DFT results

[PBEsol] rhodium adatom on titanium (0001) (remark: the program warned about an electronic state): distance to the nearest Ti atom (at its lowest site) = 2.37 Å, height above the clean surface's outermost atom (at its lowest site) = 1.61 Å, magnitude of its Hirshfeld spin moment (at its lowest site) = 0.00 μB
[transition-state theory on ωB97M-V//r²SCAN+rVV10] a-HfO2 (6.7 OH/nm²), reaction O-H* + HfCp(NMe2)3 → O-Hf(C5H5)(NMe2)2* + HNMe2 (HfCp(NMe2)3 = (cyclopentadienyl)tris(dimethylamido)hafnium) at a full inhibitor layer of ethanethiol (bound by EtSH + OH* → C2H5S* + H2O; 3.3 per nm²), less one molecule per cell,, 1.19 nm² cell, gas at 10 Pa (remark: not checked against measurements; a lower path may exist; a spectator ligand has slipped on or left its metal; one patch of a glass that a learned potential made; with estimated vibrations): log10 of the net rate per site in s⁻¹, ignoring competing reactions (150 °C) = -8.2, log10 of the net rate per site in s⁻¹, ignoring competing reactions (250 °C) = -7.6, log10 of the net rate per site in s⁻¹, ignoring competing reactions (350 °C) = -7.5
[LAK on r²SCAN geometries] underdense amorphous InGaZnO4 of density 5.24 g/cm³, O atom (neighbours Ga at 1.82 Å (which has 3 O), Ga at 1.94 Å (5 O), In at 2.08 Å (6 O); 2.68 Å from the defect) at interstitial H (charge -1; as H on metal; nearest metals Ga at 1.6 Å, Zn at 1.7 Å, In at 3.3 Å, Ga at 3.4 Å and In at 3.4 Å) (remark: such values missed their lab check; a learned potential made the glass; usually not the lowest form at this charge): quadrupole coupling C_Q of ¹⁷O = 3.71 MHz, field-gradient asymmetry η = 0.78
[RPBE ΔSCF on r²SCAN+rVV10 geometries] adsorbate-free Co(0001), surface Co atom (bonded to 2 H and 9 Co; 0.1 Å above the adsorbate-free surface's top heavy atom) beside reacted CoCp2 (split into C10H8Co (on Co) and 2 × H (on Co)), coverage 1.19 per nm² (remark: its lab check passed, but had no case like this; its calibration, in a metal, may not carry over; other products may be lower; about the mean of a spin-split line): core-level Co 2p3/2 binding energy (from the Fermi level, calibrated to one measured line) = 778.17 eV
[ωB97M-V//PBE0-D3(BJ)] gaseous SF5: ground-state spin multiplicity = 2
[HSE06 on r²SCAN geometries] Si(110), with one H on each top Si atom, then modified (added H: 4.8 per nm²), recoil ejection of SiH3 from the surface, kick along the outward normal to the group SiH3 as a whole, which has 1 Si-Si bond to the surface and whose Si lies 0.97 Å below the highest atom, 1.25 nm² cell at 0 K (remark: the same calculation in r2SCAN missed its lab check on differences between elements' cohesive energies): frozen-atom removal energy (to take neutral SiH3 far away with every atom frozen) = 2.91 eV
[ωB97M-V/C-PCM//B3LYP-D4] cleavage of the Si–H bond in the SiGe cluster model Si(GeH3)3–H by HF in aqueous solution, 3 further explicit waters, etchant at 1 mol/L, associative path (remark: this method missed its lab check): Gibbs energy barrier at 25 °C (largest rise from the reactants or any minimum reached first) = 104.1 kJ/mol, log10 of the Eyring rate per bond in s⁻¹ (25 °C, 1 mol/L of etchant) = -5.4
[ωB97M-V//ωB97X-D3(BJ)] gaseous SiCl4(NHMe2), name: tetrachloro(dimethylamine)silicon (remark: not checked against measurements): vertical ionization energy = 10.31 eV, adiabatic ionization energy (the cation is in loosely held pieces) = 8.02 eV, adiabatic electron affinity = 0.74 eV, anion vertical detachment energy = 2.19 eV
[transition-state theory on rev-vdW-DF2//r²SCAN+rVV10] a-SiO2 (4.1 OH/nm²), tricarbonyl(1,3-cyclohexadiene)ruthenium adsorbed on a full inhibitor layer of trimethoxy(propyl)silane (bound by Si(nPr)(OMe)3 + H* → SiC5H13O2* + CH4O; 2.8 per nm²), less one molecule per cell,, 1.45 nm² cell (remark: not checked against measurements; one patch of a glass that a learned potential made; the slab has a lower form; with estimated vibrations): Arrhenius activation energy of molecular desorption (250 °C) = 0.55 eV, log10 of the rate constant of molecular desorption in s⁻¹ (150 °C) = 11.5, log10 of the rate constant of molecular desorption in s⁻¹ (250 °C) = 12.8
[RPBE ΔSCF on r²SCAN+rVV10 geometries] bare Ru(0001), C atom (in C13H17HfO; bonded to 3 H and C; C-C 1.47 Å) of reacted Hf(MeCp)2Me(OMe) (split into C13H17HfO (on Ru) and CH3 (on Ru)), coverage 0.63 per nm² (remark: not checked against measurements; other products may be lower): core-level C 1s binding-energy shift (relative to C bonded to 3 H and C in gaseous Hf(MeCp)2Me(OMe), after adding the adsorbate-free surface's work function) = -0.81 eV
[RPBE//rev-vdW-DF2] BBr/Mo(321) adsorption system (remark: the same calculation in rev-vdW-DF2 missed its lab check; some starts fell apart, so it may be short-lived): formation energy (against BH3(g), HBr(g) and H2(g)) = -2.26 eV
[r2SCAN] β-N4Si3 in No. 176, interstitial iron (Fe_i) diffusion, path: the lowest for long-range travel along one line, charge +1 (remark: the supercell may bias an open shell's anisotropy; not checked against measurements): migration barrier at a hydrostatic volume change of -1.5% = 0.553 eV, migration barrier at a hydrostatic volume change of +1.5% = 0.521 eV, migration barrier at -2% biaxial strain in the (001) plane = 0.630 eV, migration barrier at +2% biaxial strain in the (001) plane = 0.447 eV, migration barrier at -1% strain under uniaxial stress along [100] in the most favourable orientation = 0.524 eV, migration barrier at +1% strain under uniaxial stress along [100] in the most favourable orientation = 0.492 eV
[PBEsol] polar orthorhombic (Pca21) ZrO2 with Te on 12.5% of the cation sites, stress-free, one quasi-random Zr28Te4O64 cell: mean static permittivity (at fixed strain) = 30.3, static permittivity along the long axis a (at fixed strain) = 30.5, static permittivity along b (at fixed strain) = 32.4, static permittivity along the polar axis c (at fixed strain) = 28.1
[RPBE on rescaled rev-vdW-DF2 geometries] one Br atom filling a single Al vacancy 4.4 Å beneath the Al/Ir-terminated (110) facet of IrAl (remark: the same calculation in rev-vdW-DF2 missed its lab check on pure metals): substitution energy (Br taken from gaseous HBr minus ½ H2, Al returned to solid Al) = 7.56 eV
[ωB97M-V//ωB97X-D3(BJ)] gas-phase dissociative electron attachment e⁻ + Ni(iPr-amd) → Ni⁻ + iPr-amd, iPr-amd: N,N'-diisopropylacetamidinato (remark: not checked against measurements): thermochemical threshold energy at 0 K = 2.24 eV
[RPBE] Cu, interstitial helium (He_i) diffusion, path: the lowest for long-range travel (remark: the same calculation in PBEsol missed its lab check): migration volume (positive if pressure raises the barrier) = -0.2 Å³, slope of the migration barrier with tensile biaxial strain in the (111) plane (minimum over orientations) = -28 meV/%, slope of the migration barrier with tensile biaxial strain in the (111) plane (maximum over orientations) = 12 meV/%, slope of the migration barrier with tensile strain under uniaxial stress along [100] = 0 meV/%
[r2SCAN] ordered Hf0.5Zr0.5O2 in No. 7, complex of a nitrogen-on-oxygen substitution and a silicon-on-hafnium substitution, an ordered alloy, in its lowest form at each charge (remark: not checked against measurements): lowest principal value of the elastic dipole (positive if it expands the crystal) (charge -1, Fermi level at the valence band top) = 8.6 eV, middle principal value of the elastic dipole (positive if it expands the crystal) (charge -1, Fermi level at the valence band top) = 10.5 eV, highest principal value of the elastic dipole (positive if it expands the crystal) (charge -1, Fermi level at the valence band top) = 14.9 eV
[HISS] monoclinic ZrO2 in P21/c, interstitial H, net spin 1 μB at charge 0 and 0 μB at charge -1, in a metastable form at charge 0 (remark: one charge is never the lowest (negative U); such values missed their lab check): relaxation energy (charge 0, from the geometry of charge -1) = 1.80 eV, relaxation energy (charge -1, from the geometry of charge 0) = 2.04 eV
[RPBE + defect scattering theory] CoSi (cobalt silicide) in No. 198, rhenium-on-cobalt substitution (remark: not checked against measurements; only the initial slope, as a whole at.% may add far less; it's magnetic in only some functionals): residual resistivity in the dilute limit = 894 μΩ cm per at.%
[LAK ΔSCF on r²SCAN geometries] monoclinic-phase HfO2(001) capacitor with Ti3AlC(001) electrodes, O atom (bonded to 3 Hf at 2.04 to 2.24 Å; 4.7 Å into the monoclinic HfO2(001) from the electrode's outer plane) in a stack (remark: atoms' shifts narrowly missed their lab check; one small model of the interface; the stack's own moments are left out; the shift's zero is unsure by a few tenths of an eV): core-level O 1s binding-energy shift (relative to the mean line 3 to 5.5 Å from the metal in the monoclinic HfO2(001)) = -0.14 eV
[LC-ωPBE-D3(BJ)/SMD//B3LYP-D4] the aqueous oxidation of the Ge-H bond of GeH(SiH3)2-H (a cluster model of SiGe) by HO2⁻, 3 further explicit waters, etchant at 1 mol/L (remark: this method missed its lab check): Gibbs energy of the reactant complex relative to the separated reactants (25 °C) = 17.7 kJ/mol, Gibbs energy of the product complex relative to the separated reactants (25 °C) = -331.8 kJ/mol
[B2GP-PLYP-D3(BJ)//ωB97X-D3(BJ)] gas-phase dissociation MoO2Cl(NEtMe) → MoO2Cl + NEtMe (remark: not checked against measurements): bond dissociation energy at 0 K = 3.90 eV
[CCSD(T)//ωB97X-D3(BJ)] dissociative (e,2e) ionization of gas-phase Co(CO)(NO)(OH2) to H2O⁺ and neutral Co(CO)(NO) (remark: not checked against measurements; some of this molecule's thresholds have a large triples correction): thermochemical threshold energy at 0 K = 13.51 eV
[PBE0-D3(BJ)//ωB97X-D3(BJ)] the gas-phase dissociative electron attachment e⁻ + SeH(iPr) → Se(iPr)⁻ + H (remark: not checked against measurements): thermochemical threshold energy at 0 K = 1.35 eV